First-principles data

VN in P-6m2, Al diffusion by exchange with a vacancy, initial configuration Al on N site plus V(N), ground-state pair has Al shifted to the V site by RPBE on r2SCAN geometries (remark: the same calculation in r2SCAN missed its lab check; a structure wasn't relaxed in its final electronic state; an upper bound) => activation energy for diffusion with a frozen-in vacancy concentration 2.13 eV
Nb2N in P-31m, Be diffusion by exchange with a vacancy, substitutional on the Nb site, paired with V_Nb by RPBE on r2SCAN geometries (remark: the same calculation in r2SCAN missed its lab check) => activation energy for diffusion with a frozen-in vacancy concentration 2.21 eV
Pd2Si in P-62m, Zr diffusion by exchange with a vacancy, substitutional on the Pd site, paired with V_Pd by PBEsol on r2SCAN geometries (remark: the same calculation in r2SCAN missed its lab check; the whole cell distorts, so it may depend on the cell's size) => activation energy for diffusion with a frozen-in vacancy concentration 1.41 eV
ScAl in Pm-3m, W diffusion by exchange with a vacancy, initial configuration W on Sc site plus V(Sc), ground-state pair has W shifted to the Al site by PBEsol on r2SCAN geometries (remark: the same calculation in r2SCAN missed its lab check) => activation energy for diffusion with a frozen-in vacancy concentration 1.28 eV
MoC in P-6m2, K diffusion by exchange with a vacancy, substitutional on the Mo site, paired with V_Mo by optB86b-vdW on r2SCAN geometries (remark: the same calculation in r2SCAN missed its lab check) => activation energy for diffusion with a frozen-in vacancy concentration 1.49 eV